Simulation summary

Within GGA-PBEsol, BaGe4Sb4Sr [P2/m, no. 10] is found to have a shear modulus (Hill average) of 27.82 GPa, a Young's modulus (Hill average) of 69.34 GPa, a highest zone-centre vibration of the computed cell of 174.8 cm⁻¹, an energy of mixing from SrGe2Sb2 and BaGe2Sb2 in the R-3m structure of -0.193 meV/atom, a Poisson's ratio (Hill average) of 0.246 and a longitudinal speed of sound in a polycrystal of 3.750 km/s.

The point defect Si_Al (next to 3 P and 1 Sb) in AlIn3P2Sb2 [P1, no. 1] (1-in-4 replacement) was studied in MACE-MPA-0 (machine-learned potential), where its substitution energy equals 1.3 eV.

Within HSE, Ag6Ba2Sr [P-31m, no. 162] is found to have a density of states within about 0.4 eV of the Fermi level of 0.350 states/eV per atom.

Within GGA-PBEsol, NTi3Zn2 [P4_132, no. 213] is found to have a density of states within about 0.4 eV of the Fermi level of 0.889 states/eV per atom, a shear modulus (Hill average) of 102.0 GPa, a Young's modulus (Hill average) of 253.9 GPa, an elastic constant C11 of 290.2 GPa, an elastic constant C12 of 103.2 GPa and an elastic constant C44 of 108.2 GPa.

The point defect Va_F× (site 8 of 10) in CrF5SZn [P1, no. 1] (32-atom supercell, referenced to the pure elements) was studied in r2SCAN+rVV10 (remark: doubtful: it includes the strain energy of another functional's geometry), where its defect formation energy equals 2.6 eV.

The point defect Va_Cd× (site 1 of 2) in CdO2Sn [Pmm2, no. 25] (24-atom supercell, referenced to the pure elements) was studied in r2SCAN+D3(BJ) (remark: doubtful: a label or description may not fit the structure that was computed), where its defect formation energy equals 2.7 eV.

The point defect N_O (site 1 of 3) in O5SeU [P2_1/m, no. 11] (1-in-20 replacement) was studied in r2SCAN+D3(BJ), where its net spin moment of the cell equals 1 μB and its largest spin moment on one atom equals 0.597 μB.

Within GGA-PBEsol, the point defect Tl_Sn (next to 1 Ge and 3 Sn) in Ge4Si3Sn5 [Cm, no. 8] (1-in-15 replacement) is found to have a substitution energy of 0.6 eV.

CoSn2 [I4/mcm] was studied in MS-B86bl, where its density of states within about 0.4 eV of the Fermi level equals 0.514 states/eV per atom.

Within N12-SX, the (100) surface of Al2Ga3InP6 [C2, no. 5] (5.9 Å thin film) is found to have an ionization potential of 5.9 eV.

Within r²SCAN, the (010) surface of O6Ta2V [C2/m, no. 12] (3.7 Å thin film) is found to have a net moment of 0.3 μB per atom.

A neutral Ga-on-In antisite (site 4 of 4) in In4GaAl3N8 [Pm] (32-atom cell) was studied in HSE, where its calculated widest gap near the Fermi level equals 2.188 eV and its calculated gap between filled and empty levels equals 2.188 eV.

Pd3Ag8 [C2/m] was studied in mBEEF, where its density of states within about 0.4 eV of the Fermi level equals 0.252 states/eV per atom.

Pd6SbSc [P4/mmm, no. 123] was studied in r²SCAN, where its lattice constant a equals 5.627 Å and its lattice constant c equals 4.019 Å.

Within r²SCAN, Fe substituting for Si (next to 2 Si and 6 Zr) in ZrSi2 [Cmcm] (1 in 36) is found to have a substitution energy of 1.0 eV.

Within r²SCAN, the (110) surface of V3Mo [Cmcm] (9.8 Å film) is found to have a surface energy of 3.0 J/m².

The (11-20) surface of LiO3Sb [R-3c, no. 167] (10.4 Å thin film) was studied in HISS, where its calculated smallest direct gap equals 3.725 eV.

Within r²SCAN, Co3Fe2Mn [P4/mmm, no. 123] is found to have a density of states within about 0.2 eV of the Fermi level of 0.185 states/eV per atom, a spin polarisation near the Fermi level of 56.80 % and a largest spin moment on one atom of 3.385 μB.

IrMgTaZn [F-43m, no. 216] was studied in GGA-PBEsol, where its shear modulus (Hill average) equals 62.76 GPa, its Young's modulus (Hill average) equals 168.5 GPa, its elastic constant C11 equals 214.0 GPa, its elastic constant C12 equals 159.9 GPa, its elastic constant C44 equals 109.0 GPa and its Poisson's ratio (Hill average) equals 0.342.

Within r2SCAN+rVV10, a 2D form of GeSe [R-3m, no. 166] (4L) is found to have a mean distance to the nearest neighbour of 2.545 Å, a height between the outermost atoms of 12.37 Å and a mean spacing of the layers of 3.677 Å.

The (100) surface of Mo3Nb2Ta [Cmm2, no. 35] (9.6 Å thin film) was studied in HSE, where its calculated band gap equals 0.0 eV.

A neutral Ta vacancy in Ti4TaGe3 [I4/mcm] (32-atom cell, from the pure elements) was studied in r2SCAN+SOC (remark: doubtful: it includes the strain energy of another functional's geometry), where its defect formation energy equals 2.0 eV.

The (11-20) surface of Au2GeSb [R-3m, no. 166] (5.9 Å thin film) was studied in LDA, where its work function equals 5.0 eV.

Within GGA-PBEsol, the point defect Va_In× (next to 2 As and 2 P) in AsGaIn4P4 [I-4m2, no. 119] (30-atom supercell, referenced to the pure elements) is found to have a defect formation energy of 2.7 eV.

Within r²SCAN, the point defect Ga_Al (next to 5 Al, 4 Ni, 4 Ru and 1 Ti) in Al2NiRu2Ti [P4mm, no. 99] (1-in-8 replacement) is found to have a substitution energy of 0.6 eV.

The point defect Ti_Ge in GeO3Zn [Pnma, no. 62] (x_Ti = 12.5%) was studied in HSEsol, where its calculated widest gap near the Fermi level equals 4.530 eV and its calculated gap between filled and empty levels equals 4.530 eV.

Hf6GaP2 [P-62m] was studied in r²SCAN, where its volume equals 18 Å³ per atom.

The point defect Cd_Bi in a sheet of Bi2S3Sb2Te3 (1-in-4 replacement) was studied in HSE (remark: doubtful), where its work function equals 5.5 eV.

The point defect Cd_Ga in AlGa3Li8Rh4 [P-43m, no. 215] (1-in-6 replacement) was studied in optB88-vdW (remark: doubtful: it includes the strain energy of another functional's geometry), where its substitution energy equals 1.0 eV.

The point defect W_Zr in OScZr3 [R-3m, no. 166] (1-in-21 replacement) was studied in PET-MAD-S 1.6 (machine-learned potential), where its substitution energy equals 1.6 eV.

Within HSE12, the (11-20) surface of La2O6VZn [R-3, no. 148] (11.1 Å thin film) (remark: doubtful: this k-mesh is coarse for a metal) is found to have an electron affinity of 3.0 eV.

Ag2AlGaS2Te2 [C2] was studied in GGA-PBEsol, where its mean electron mass equals 0.12 electron masses.